First-principles data

In experiments on SiO2 (amorphous, fused silica), the mean surface energy is 0.3 J/m² (approximate, solid-vapour).
Q: What does r2SCAN give for rutile-type SiO2(100) surface?
A: The surface formation energy is 1.34 J m⁻².

Q: What does r2SCAN+U give for Zn2WO4(24-1) surface (#15)?
A: The surface formation energy is 0.39 J m⁻².